{"compound": "W(110) with adsorbed SiBr3CH3", "method": "rev-vdW-DF2", "shortest bond from adsorbate Br to surface W [Å]": 2.82, "C-H bond length within the adsorbate [Å]": 1.10, "C-Si bond length within the adsorbate [Å]": 1.86, "Si-Br bond length within the adsorbate [Å]": 2.28}